First-principles data

Ba3FeAuO4 (space group I4/mcm, #140) | r2SCAN | calculated Eg^dir: 1.76 eV
LaCrSe3 (space group Pnma, #62) | r²SCAN+rVV10 | calculated Eg^dir: 0.35 eV
Rb3V2Br7 (space group Cmmm) | r²SCAN+U | calculated Eg^dir: 3.16 eV
ZnAl2GeP4 (space group P-42m, #111) | r²SCANh | calculated Eg^dir: 1.46 eV | mass per unit volume: 3.25 g/cm3 | energy relative to competing phases: 22 meV per atom
Li2FeSi5O12 (space group C2, #5) | r2SCAN | calculated Eg^dir: 1.20 eV
Pb3Te2Se (space group P-3m1, #164) | HSE06 | calculated Eg^dir: 1.01 eV
cubic K2LiAlF6 | PBE | calculated Eg^dir: 7.46 eV
GeS2Br6F6 (space group P-3, #147) | HSE06+D3 | calculated Eg^dir: 3.56 eV | mass per unit volume: 3.57 g/cm3
KB3C (space group Pnma, #62) | HSE06 | calculated Eg^dir: 1.97 eV
Ba6(S3)(SH)2SF6 (space group P1, #1) | r²SCAN+rVV10 | calculated Eg^dir: 2.04 eV
La3Mn2As2F7 (space group Imm2, #44) | r²SCAN+U | calculated Eg^dir: 1.60 eV
Au(AsF6)F2 (space group P-1, #2) | r²SCAN+D4 | calculated Eg^dir: 2.73 eV
Cs2LiBiF6 (space group Fm-3m, #225), spin polarization neglected | r²SCAN+rVV10 | calculated Eg^dir: 5.94 eV
SnH4 (space group I-43m, #217) | HSE06 | calculated Eg^dir: 6.89 eV
HfTeSe (space group Cm, #8) | HSE06 | calculated Eg^dir: 1.48 eV
CrV2O6 (space group Pc, #7) | r²SCAN+U | calculated Eg^dir: 0.70 eV
Sn2P2S6 (space group P1) | HSE06 | calculated Eg^dir: 2.79 eV
KCaSb (space group P63/mmc) | HSE06 | calculated Eg^dir: 1.37 eV
AgBiOSe (space group P4/nmm, #129) | HSE06 | calculated Eg^dir: 1.53 eV
gamma-P3N5 | HSE06 | calculated Eg^dir: 4.82 eV
La3YTe6 (space group R-3c, #167) | HSE06 | calculated Eg^dir: 1.51 eV
Tb2MgS4 (space group C2/m, #12) | HSE06 (remark: 4f levels left out) | calculated Eg^dir: 3.18 eV
AgPO3 (space group R32, #155) | PBE | calculated Eg^dir: 3.59 eV
Rb2NiP2 (space group Cmcm) | HSE06 | calculated Eg^dir: 2.00 eV
LiCd2AlS4 (space group P-42m, #111) | HSEsol | calculated Eg^dir: 3.26 eV | mass per unit volume: 3.69 g/cm3 | energy relative to competing phases: 14 meV per atom
NaN3 (space group P3121, #152) | PBE0 | calculated Eg^dir: 6.78 eV | mass per unit volume: 1.94 g/cm3 [observed: NaN3 (hexagonal, R-3m): density 1.846 g/cm³ (293 K)]
Cs2AuBi (space group Cmcm, #63) | HSE06 | calculated Eg^dir: 1.34 eV
Li6Zn5O8 (space group P1, #1) | HSE06 | calculated Eg^dir: 3.74 eV
MgBe2H6 (space group C2, #5) | HSE06 | calculated Eg^dir: 6.68 eV | mass per unit volume: 0.95 g/cm3 | energy relative to competing phases: 20 meV per atom
Gd3CuO6 (space group P-1) | r2SCAN | calculated Eg^dir: 1.24 eV
Na2MgSe2 (space group Ibam) | HSE06 | calculated Eg^dir: 3.07 eV | mass per unit volume: 2.96 g/cm3 | energy relative to competing phases: 4 meV per atom
Zn2AuGaTe4 (space group P-42c, #112) | HSE06 | calculated Eg^dir: 0.99 eV